Computed values

Q: What does HISS give for V_O with NH added, near the amorphous SiO<sub>2</sub>/amorphous InGaZnO<sub>4</sub> interface (d<sub>int</sub> = 1.6 Å (in a-SiO<sub>2</sub>, from interface #1)) (remark: one site in one model; the passivant doesn't stay bonded at the defect; the same calculation in HSE06 missed its lab check)?
A: The +2/0 CTL referenced to the VBM of amorphous InGaZnO<sub>4</sub> is 0.54 eV.